| Compound | Symmetry | Theory | Color coordinate L* | CIELAB red-green coordinate a* | Colour coordinate b* | CIELAB chroma C* |
|---|---|---|---|---|---|---|
| Sr$_{2}$YPdO$_{6}$ (strontium yttrium palladium oxide) | No. 225 | r2SCAN meta-GGA | 45 | 0.00 | -11 | 11 |
| InSn$_{3}$ intermetallic | No. 11 | r2SCAN meta-GGA | 93 | 0.00 | 0.00 | 0.00 |
| YMg$_{2}$In intermetallic | No. 216 | r2SCAN meta-GGA | 82 | -2 | -3 | 4 |
| CaRhPd2B | P4/mmm | r2SCAN meta-GGA | 82 | -2 | 1 | 3 |
| Sc$_{5}$As$_{4}$P | No. 87 | r2SCAN meta-GGA | 71 | 0.00 | 2 | 2 |
| Sc2Pd4Sn3 | P-3m1 | r2SCAN meta-GGA | 74 | 5 | 7 | 9 |
| Ca$_{2}$PdAs$_{2}$ (calcium palladium arsenide) | No. 12 | r2SCAN meta-GGA | 71 | -3 | 2 | 4 |
| Hf$_{4}$Fe$_{5}$Al intermetallic | No. 123 | r2SCAN meta-GGA | 76 | 0.00 | 2 | 2 |
| Pu$_{3}$F$_{8}$ (plutonium fluoride) | No. 221 | r2SCAN+U | 30 | 3 | -7 | 8 |
| V$_{3}$W$_{2}$Mo$_{3}$ intermetallic | No. 71 | r2SCAN meta-GGA | 81 | 1 | 0.00 | 1 |
| La$_{2}$RuAg intermetallic | No. 225 | r2SCAN meta-GGA | 79 | -2 | 5 | 5 |
| HfTiGe (hafnium titanium germanide) | No. 189 | r2SCAN meta-GGA | 76 | 2 | 13 | 13 |
| RhAuSn4 | P4/mmm | r2SCAN meta-GGA | 83 | -1 | 8 | 8 |
| K$_{4}$Sb$_{3}$ (potassium antimonide) | No. 63 | r2SCAN+rVV10 | 60 | -2 | 10 | 10 |
| La$_{2}$RhPt intermetallic | No. 38 | r2SCAN meta-GGA | 79 | -2 | 2 | 3 |
| Sc$_{6}$RhAu$_{5}$ intermetallic | No. 65 | r2SCAN meta-GGA | 64 | 19 | 8 | 20 |